First-principles data

N$_{2}$S$_{3}$O$_{2}$ (C2/c), at 8 GPa | rVV10 | cell volume per atom 13.2 Å³ per atom
Ga$_{4}$BAs$_{5}$ (I-4m2) | r2SCAN meta-GGA | cell volume per atom 20.8 Å³ per atom
IrPtGeSi (Pmn2$_{1}$) | r²SCAN+rVV10 | cell volume per atom 15.1 Å³ per atom
half-Heusler TiCoSb, +1.6% biaxial strain in the (001) plane | DFT-LDA | cell volume per atom 16.3 Å³ per atom
In5B2AsSb6 (R3m) | PET-OMAD-S (machine-learned potential) | cell volume per atom 28.5 Å³ per atom
In$_{5}$N$_{4}$P (R3m) | DFT (PBEsol) | cell volume per atom 17.2 Å³ per atom
ordered MgSe$_{0.4}$Te$_{0.6}$ (R3m) | Hartree-Fock | cell volume per atom 32.3 Å³ per atom
BaRh$_{2}$Ga (R-3m) | HSE06 hybrid DFT | cell volume per atom 23.8 Å³ per atom
Zr2CO (R-3m), +0.5% uniaxial strain along [0001] | DFT (PBEsol) | cell volume per atom 12.4 Å³ per atom
ordered Mg$_{0.5}$Hg$_{0.5}$Te (Pmn2$_{1}$) | HSE06 hybrid DFT | cell volume per atom 31.9 Å³ per atom
MgZn3S4 (C2/m) | HSE06 hybrid DFT | cell volume per atom 16.7 Å³ per atom
MoVSe4 (P-6m2) | r²SCAN+rVV10 | cell volume per atom 20.6 Å³ per atom